According to WC, MgHgSe2 in Pmn21 has a ΔEf of -0.8 eV/atom. According to MACE-MPA-0 (machine-learned potential), CoRhNi4Si6 in I4/mmm has a ΔEf of -0.3 eV/atom. According to PBEsol, Ti3RhCo8 in P2/m has a ΔEf of -0.3 eV/atom. At the PBEsol level, Ni6CuAl5 in Immm shows a ΔEf of -0.6 eV/atom. At the r2SCAN+rVV10 level, YGaI4 in C2/m shows a ΔEf of -1.4 eV/atom. At the OFR2 level, Mg2La4HgSn in Pmmm (remark: doubtful: the cell isn't fully relaxed) shows a ΔEf of -0.4 eV/atom. According to MS0, BaCdOPo in P63mc (remark: doubtful: it includes the strain energy of another functional's geometry) has a ΔEf of -1.5 eV/atom. At the TM level, AgLiMnAsTe4 in I-4 (remark: doubtful: it includes the strain energy of another functional's geometry) shows a ΔEf of -0.1 eV/atom. According to PBEsol, MnPd2Pt2Zn3 in Pmmm has a ΔEf of -0.5 eV/atom. According to r2SCAN, MoRuIrO6 in P3m1 has a ΔEf of -1.1 eV/atom. According to r2SCAN, Ru2CoNiGe4 in Cm has a ΔEf of -0.2 eV/atom. At the r2SCAN+SOC level, Pt3Cu4 in C2/m (remark: doubtful: it includes the strain energy of another functional's geometry) shows a ΔEf of -0.1 eV/atom. According to PBEsol, Mg2SiGeO6 in C2/m has a ΔEf of -2.4 eV/atom. At the BEEF-vdW level, a sheet of BaPb2C2O6F2 in R-3m (1 layer) (remark: doubtful: it includes the strain energy of another functional's geometry) shows a ΔEf of -2.0 eV/atom. At the r2SCAN level, InAl3P2SbAs in Cm shows a ΔEf of -0.5 eV/atom. According to PET-OMAD-S (machine-learned potential), CdZnHg2Se3Te in Cm has a ΔEf of -0.4 eV/atom.